First-principles data

| Compound | Space group | System | Theory | Remark | Result |
|---|---|---|---|---|---|
| interstitial Mn in amorphous Si2N2O | - | for q = 0, averaged over cells with only the lowest-energy site of each counted | r2SCAN meta-GGA | not checked against measurements; a learned potential made the glass; the guest binds to a flaw of the glass in some cells; the glass settled further in some cells | heat of solution relative to bulk Mn 0.52 eV; solution energy relative to a free Mn atom -2.70 eV |
| tetragonal TiTaN2 | I4_1/amd, no. 141 | bismuth replacing titanium, atomically ordered alloy | optB86b-vdW on r2SCAN geometries | not checked against measurements | Bi impurity formation energy, referenced to bulk Bi and bulk Ti 8.86 eV |
| an extra In atom in amorphous La2O3 | - | charge 0, mean over cells' lowest sites | r2SCAN+rVV10 on r2SCAN geometries | not checked against measurements; a learned potential made the glass; the glass settled further in some cells; charge or spin leaves the guest in some cells | heat of solution relative to bulk In 0.23 eV; solution energy relative to a free In atom -2.42 eV |
| interstitial Sn in amorphous Mo2C | - | relaxation started from the biggest holes in the network, averaged over sites | RPBE on r2SCAN geometries | not checked against measurements; a learned potential made the glass | heat of solution relative to bulk Sn 2.25 eV |
| interstitial Si in amorphous TaC | - | relaxation started from the biggest holes in the network, averaged over sites | RPBE on r2SCAN geometries | not checked against measurements; a learned potential made the glass; the glass settled further at some sites; an estimate, as the glass settled further at some sites | heat of solution relative to bulk Si 0.32 eV |
| cubic RuSi | Pm-3m, no. 221 | rhenium replacing ruthenium | r2SCAN meta-GGA | not checked against measurements | Re impurity formation energy, referenced to bulk Re and bulk Ru 0.67 eV |
| extra Ni atom in fluorosilicate glass (SiOF) with 7% F | - | charge state q = +2, electron chemical potential at midgap, average over the cells' most stable sites | DD-PBE0 on r2SCAN geometries | not checked against measurements; the glass is a bond-switching model | solution energy relative to a free Ni atom -1.28 eV |
| atomic La incorporated interstitially in silicon-rich a-SiN:H ([H] = 13 at.%) | - | charge state q = +2, electron chemical potential at midgap, average over the cells' most stable sites | PBEsol on r2SCAN geometries | not checked against measurements; the glass is a bond-switching model; charge or spin leaves the guest in some cells | heat of solution relative to bulk La -0.21 eV; solution energy relative to a free La atom -4.95 eV |
| cubic TaC | Fm-3m, no. 225 | antimony at an interstitial site | PBEsol on r2SCAN geometries | not checked against measurements; it pushes an atom of C off its site | heat of solution of Sb from bulk antimony 12.98 eV |
| cubic W | Pm-3n, no. 223 | bromine at an interstitial site, lowest-energy site, Br coordinated by 5 W, Br from HBr with H2 released | r2SCAN meta-GGA | not checked against measurements | dissolution energy neglecting zero-point vibrations 9.75 eV; ZPE-corrected solution energy 9.77 eV |
| an extra Ge atom in amorphous Ta50C25N25 | - | relaxed from the largest voids, mean over sites | PBEsol on r2SCAN geometries | not checked against measurements; a learned potential made the glass; the glass settled further at some sites | heat of solution relative to bulk Ge 0.68 eV |
| TiB2 | P6/mmm | Ga on B's site | RPBE on r2SCAN geometries | not checked against measurements; may not be converged with the cell's size | Ga impurity formation energy, referenced to bulk Ga and bulk B 4.20 eV |